First-principles data

At the optB88-vdW//rev-vdW-DF2 level, the dissociation of adsorbed MoO₂I₂ into adsorbed MoOI₂ and O on Mo/Si-terminated tetragonal MoSi₂(110) (remark: this method puts whole depositions too far uphill) shows a ΔEr (each adsorbed species calculated separately) of -0.37 eV.
According to HSE06-D3(BJ)//r²SCAN+rVV10 with a ωB97M-V cluster correction, the etch step (*N)3SiF + HCl(g) → (*N)2SiClF + *NH (HCl breaking the Si-N back bond) on β-Si₃N₄(10-10) with surface group densities of 4.5 nm⁻² for NH₂ and 4.5 nm⁻² for NH (in-plane cell area of 1.32 nm²) (remark: not checked against measurements) has an E_rxn (product minus isolated reactants) of 0.50 eV.
According to optB88-vdW//rev-vdW-DF2, the reaction Al(hfac)(CH3)2* → Al(CH3)2* + hfac* on Al/Cu-terminated θ-CuAl2(101) (hfac: hexafluoroacetylacetonate) (remark: this method puts whole depositions too far uphill; the surface itself rearranges) has a ΔEr (each adsorbed species calculated separately) of 0.73 eV.
According to optB88-vdW//rev-vdW-DF2, the elementary step N₂H₄* → NH₂NH* + H* on N(CH₃)₂-covered Mo(110) with 2.7 preadsorbed N(CH₃)₂ per nm² (A = 1.12 nm²) (remark: not checked against measurements) has a ΔEr (each adsorbed species calculated separately) of -1.45 eV.
At the rev-vdW-DF2 level, the surface step Al(C₂H₅)₂F* → Al(C₂H₅)F* + C₂H₅* on Al-terminated ZrAl₃(110) with the D0₂₃ structure (remark: this method puts whole depositions too far uphill) shows a ΔEr (each adsorbed species calculated separately) of -0.06 eV.
According to rev-vdW-DF2, the reaction Al(N(CH3)2)* → Al* + N(CH3)2* on Al/Cu-terminated η2-CuAl(001) (axes b < c < a) (remark: this method puts whole depositions too far uphill) has a ΔEr (each adsorbed species calculated separately) of 0.25 eV.
At the r²SCAN+rVV10 level, the reaction Si-O + CH3OH → Si-OCH3 + H-O of one molecule with one Si-O bond in low-k organosilicate glass (SiCOH) with a 1:1 CH3:Si ratio (Si₂₂C₂₂O₃₃H₆₆ supercell) (for one representative 1.62 Å Si–O bond, attacked Si coordinated by 3 O and 1 C, leaving O by 2 Si, Si–O–Si angle 132°) (remark: this method missed its lab check on reaction energies; the glass is a bond-switching model) shows a reaction energy relative to the gas-phase molecule and the pristine glass (negative = exothermic) of 0.24 eV.
According to RPBE//rev-vdW-DF2, Ni(CH₂CHCH₂)₂* → Ni(CH₂CHCH₂)* + CH₂CHCH₂* on Ni-precovered, Si-terminated NiSi₂(111) (15.6 Ni/nm²) (A = 1.15 nm²) (remark: this method puts whole depositions too far uphill; an adsorbed state may be short-lived) has a ΔEr (each adsorbed species calculated separately) of -0.36 eV.
At the rev-vdW-DF2//r²SCAN+rVV10 level, the etch step (*As)(*Br)GaBr2 → the surface without it + GaBr3(g) (GaBr3 leaving; once the site has reacted with 3 Br2) on bare In0.5Ga0.5As(110) (1.46 nm² cell) (remark: not checked against measurements; the alloy is an ordered stand-in) shows a ΔEr (final state: separated products) of 0.98 eV.
According to rev-vdW-DF2, the decomposition of CH₃OH* to CH₂OH* + H* over Rh(111) in the presence of coadsorbed cyclopentadienyl (Cp) at 1.9 nm⁻² (A = 1.57 nm²) (remark: not checked against measurements) has a ΔEr (each adsorbed species calculated separately) of -0.10 eV.
According to optB88-vdW//rev-vdW-DF2, the reaction Ni(EtCp)2* → Ni(cyclo[C(CHCH3)CHCHCHCH])(EtCp)* + H* on Al-terminated NiAl(100) (remark: this method puts whole depositions too far uphill; a bond is so stretched that an adsorbate may be little more than its pieces) has a ΔEr (each adsorbed species calculated separately) of -3.19 eV.
According to optB88-vdW//rev-vdW-DF2, the reaction Me-amd* + CH3CH2OH* → HMe-amd* + CH3CH2O* on Co(0001) (HMe-amd: N,N'-dimethylacetamidine, Me-amd: N,N'-dimethylacetamidinate) (remark: not checked against measurements) has a ΔEr (each adsorbed species calculated separately) of -0.39 eV.
At the r²SCAN+rVV10//rev-vdW-DF2 level, MoN(PF₃)₂_ads → MoN(PF₃)_ads + PF₃_ads on Mo₂N(001) (β phase, Mo/N surface termination) (remark: this method puts whole depositions too far uphill; a ligand is bound by another atom than usual) shows a ΔEr (each adsorbed species calculated separately) of 0.04 eV.
According to r²SCAN+rVV10//rev-vdW-DF2, AlHF* → AlH* + F* on Pt(111) (remark: this method puts whole depositions too far uphill) has a ΔEr (each adsorbed species calculated separately) of 1.33 eV.
According to r²SCAN+rVV10, the etch step (*Si)2SiCl2 + H(g) → (*Si)SiHCl2 + *Si• (H• breaking the Si-Si back bond; once the site has reacted with 1 Cl2) on (2×1) Si₀.₅Ge₀.₅(100) with one chlorine atom chemisorbed on each atom of the surface dimers (at a site with one Si that starts bonded to Cl at 2.04, Cl at 2.06, Si at 2.33 and Si at 2.33 Å, whose 2.33 Å bond breaks, 1.22 nm² cell) (remark: not checked against measurements; includes the strain of a crowded layer; one random arrangement of the alloy) has an E_rxn (product minus isolated reactants) of -2.13 eV.
At the RPBE//rev-vdW-DF2 level, the reaction N2H4* → NH2NH* + H* on Ru(10-15) precovered with 1.8 (EtCp) per nm² (1.69 nm² cell) (remark: not checked against measurements) shows a ΔEr (each adsorbed species calculated separately) of -0.62 eV.
According to optB88-vdW//rev-vdW-DF2, HCOOH* → COOH* + H* on EtCp-precovered Ir(111) (1.9 EtCp/nm²) (A = 1.61 nm²) (remark: not checked against measurements) has a ΔEr (each adsorbed species calculated separately) of -0.58 eV.
At the r²SCAN+rVV10//rev-vdW-DF2 level, the reaction Zr(CH3O)(MeCp)2(CH3)* + H* → Zr(CH3O)(MeCp)(CH3)* + MeCpH* on Si-terminated ZrSi2(021) (axes c < a < b) (MeCpH: 1-methylcyclopentadiene) (remark: this method puts whole depositions too far uphill) shows a ΔEr (each adsorbed species calculated separately) of -0.52 eV.
At the r²SCAN+rVV10 level, the ligand transfer F* + CH3COCl → Cl* + CH3COF, which hands Cl to a top Zn atom (originally bonded to 4 F and 1 O) on fluorinated wurtzite ZnO (10-10) surface with an F coverage of 11.9 nm⁻² (cell area 1.34 nm²) (remark: not checked against measurements; the surface is metastable, as it has a lower form) shows an energy of the separated products relative to the separated reactants of -0.71 eV, a reaction energy from the separated reactants to the adsorbed products, before desorption of -1.13 eV and an E_des of the gaseous product of 0.42 eV.
At the RPBE//r²SCAN+rVV10 level, the etch step (*Si)2(*SiF)Si• + SF4(g) → (*Si)2(*SiF)SiF + SF3(g) (the dangling bond taking F from SF4) on Si(100)-(2×1), with one F on each dimer atom (1.18 nm² cell) (remark: not checked against measurements; a structure isn't fully relaxed) shows an E_rxn (non-interacting products minus non-interacting reactants) of -1.66 eV and a desorption energy of the gas-phase product of -0.19 eV.
At the RPBE//rev-vdW-DF2 level, the reaction Ti(CH3CH(CH3)O)* → Ti(CH3C(CH3)O)* + H* on Si/Ti-terminated C54-TiSi2(131) (axes a < b < c) (remark: this method puts whole depositions too far uphill) shows a ΔEr (each adsorbed species calculated separately) of 0.37 eV.
At the r²SCAN+rVV10 level, the reaction C-C + HBr → C-Br + H-C of one molecule with one C-C bond in hydrogenated amorphous carbon (a-C:H) with 36% H (modelled as C96H54) (at one 1.57 Å bond picked as typical, with the attacked C bonded to 1 H and 3 C, and the leaving C to 4 C at angles of 98°, 104° and 121° to the bond) (remark: this method missed its lab check on reaction energies; the glass is a bond-switching model; the product is barely a minimum) shows a reaction energy relative to the gas-phase molecule and the pristine glass (negative = exothermic) of 4.10 eV.
According to RPBE//r²SCAN+rVV10, the reaction W(CO)6 → W(CO)5* + CO* (dissociative adsorption) on unpassivated W(110) surface (surface supercell of 1.13 nm²) (remark: not checked against measurements) has an E_rxn at the most stable site found (product vs. separated reactants) of -2.64 eV.
At the RPBE//rev-vdW-DF2 level, the reaction Ta(CH3O)5(NH2)* → Ta(CH3O)5* + NH2* on N-terminated ε-TaN(10-11) (remark: this method puts whole depositions too far uphill) shows a ΔEr (each adsorbed species calculated separately) of -2.34 eV.